r2SCAN on HSE06 geometries predicts that Ag on Zn's site next to a vacancy of O in wurtzite ZnO (P63mc) (charge +2, spin 1/2, about Cs symmetry, nucleus: O with 3 Zn at 1.94 to 2.00 Å and 1 Ag at 2.04 Å, 2.04 Å from the atom with the most spin, mean of 2 alike) has a ¹⁷O quadrupole coupling constant of -2.03 MHz and a N↑ − N↓ in the atom's Voronoi cell of 0.130 electrons.